a slab model of the orthorhombic Pca21 Hf0.5Zr0.5O2 (100) surface (free-standing, 2 cation layers) (polar axis c, Hf and Zr in alternate planes, bare, faces named by its polarization as cut) was studied in r²SCAN+rVV10 (remark: not checked against measurements; the film left that phase as it relaxed, and what it became depends on the search), where its avg. O bond length (O CN = 2, positive polar face) equals 2.01 Å, its average Bader charge of 2-fold coordinated O on the positive polar surface equals -1.27 e, its avg. O bond length (O CN = 3, positive polar face) equals 2.12 Å and its average Bader charge of 3-fold coordinated O on the positive polar surface equals -1.32 e.
a free-standing (111) slab of nonpolar orthorhombic (Pbcn) HfO2 with 8 cation layers (indexed on a 4.9 × 5.7 × 5.2 Å cell, bare) was studied in r²SCAN+rVV10 (remark: not checked against measurements), where its average metal–oxygen bond distance for surface O bonded to 2 cations equals 1.98 Å, its ⟨q_Bader⟩ of surface O_2c equals -1.26 e, its average metal–oxygen bond distance for surface O bonded to 3 cations equals 2.12 Å and its ⟨q_Bader⟩ of surface O_3c equals -1.35 e.